Q: What does r2SCAN give for Tm2Mo3Si4 (P21/c)?
A: The interband contribution to ε<sub>2</sub> at 0.5 eV is 68, the interband contribution to ε<sub>2</sub> at 0.75 eV is 36, the interband contribution to ε<sub>2</sub> at 1 eV is 31, the interband contribution to ε<sub>2</sub> at 1.25 eV is 28, the interband contribution to ε<sub>2</sub> at 1.5 eV is 23 and the interband contribution to ε<sub>2</sub> at 2 eV is 19.

Q: What does r2SCAN give for orthorhombic CaLaPt<sub>2</sub>In<sub>4</sub> intermetallic (Amm2)?
A: The per-atom electron population of the occupied In(5s) states is 1.2, the centre of gravity of the occupied In 5s states with respect to the Fermi energy is -5.92 eV, the per-atom electron population of the occupied In(5p) states is 2.2 and the centre of gravity of the occupied In 5p states with respect to the Fermi energy is -2.95 eV.

Task: estimate the r2SCAN result for tetragonal La<sub>5</sub>AgZn<sub>4</sub> intermetallic (P4/mmm).
Answer: density of electronic states at ε<sub>F</sub> 0.92 per eV per atom

Task: estimate the r2SCAN result for orthorhombic antiperovskite Ca<sub>3</sub>SiO (Pnma).
Answer: CBM effective mass 0.15 m0

Task: estimate the r2SCAN result for tetragonal SrSiP<sub>2</sub> (I-42d).
Answer: elastic modulus c<sub>11</sub> 144 GPa, elastic modulus c<sub>12</sub> 53.6 GPa, elastic modulus c<sub>13</sub> 38.0 GPa, elastic modulus c<sub>33</sub> 58.2 GPa, elastic modulus c<sub>44</sub> 29.9 GPa and elastic modulus c<sub>66</sub> 23.2 GPa

Q: What does r2SCAN+rVV10 give for (N2H6)(AsF3)F2 (Ama2)?
A: The effective mass of electrons along the crystallographic b axis is 0.85 m0, the m<sub>e</sub>*[001] is 1.5 m0 and the m<sub>e</sub>* along a is 6.7 m0.

Q: What does r2SCAN give for orthorhombic lanthanum palladium silicide (La<sub>2</sub>PdSi<sub>3</sub>) (Fmmm)?
A: The absorption cross section per particle volume (C<sub>abs</sub>/V) for a small sphere immersed in water, 400 to 700 nm is 13 μm²/μm³ and the absorption cross section per particle volume (C<sub>abs</sub>/V) for a small sphere immersed in water, 700 to 1350 nm is 5.5 μm²/μm³.

Q: What does r2SCAN give for SrDySi4N7 (P63mc)?
A: The effective hole mass parallel to the ab plane is 5.8 m0 and the m<sub>h</sub>* along c is 0.81 m0.